Computed values

formula; symmetry; method; remark; effective mass of electrons [mₑ]
CsRbLi2Sn2S4; Cm; PBEsol; -; 0.35
VSr3PO8; R3m; TM; doubtful; 5.60
MgZnCdS3; P1; PBEsol; -; 0.19
BiInPt2Ti2; I-42d; PBEsol; doubtful; 0.66
NbTaSrBa3O9; P3m1; r2SCAN+D3(BJ)-ATM; -; 0.91
Al3InSc2N6; P-3m1; r2SCAN; -; 0.51
Sn2Sr3BaS8; C2; PBEsol; -; 0.42
LuHg2AgSe2S2; Cm; HISS; -; 0.14
Mg3BAsO3; P63/mmc; LMBJ; -; 0.21
Be2PN3; Cmc21; GLLB-SC; -; 0.58
YIn3Sc2N6; C2/m; PBEsol; doubtful; 0.65
InLi5F8; I-4m2; r2SCAN; -; 0.79
NaTlFe2O4; C2; PBEsol; doubtful; 6.99
Ge2TiCl8; C2/m; r2SCAN+rVV10; doubtful; 1.21
Zn3HgSeTe3; Pmm2; HISS+SOC; -; 0.11
CsNaIn2O2; Cm; PBEsol; -; 0.41
Hg2CdMgTe4; I-42m; LDA; doubtful: the gap is so narrow that the bands may be inverted; 0.03
AlFrO2; Fd-3m; r2SCAN; -; 0.28
Bi3ScSe4Cl4; Cm; HSE06+D3(BJ); -; 0.31
Zn3SrBa2O6; C2; HISS; -; 0.40
PtNaPO4; I4/mcm; WC; doubtful; 1.83
NbLaSr2O6; C2/m; r2SCAN; doubtful; 0.94
Ca4N2HI; R-3m; optB88-vdW; -; 0.81
CdZn5STe2Se3; Cm; r2SCAN; -; 0.13
ordered Mg0.5Hg0.5S; I-42d; TPSS; -; 0.19
InCa2NaCl6; R3; PBEsol; -; 0.85
CaZn4Se4Te; Imm2; WC; -; 0.12
AgCuMg2Cs2Se4; C2/m; PBEsol; -; 0.37
GeS2O8; C2/m; rVV10; -; 0.82
Ag2InAlO4; P-3m1; mTASK; -; 0.39
LiCsTeO4; F-43m; r2SCAN+D4; -; 0.71
InGaAl2Sb4; P-4m2; PBEsol; doubtful: two programs disagree under PBEsol; 0.04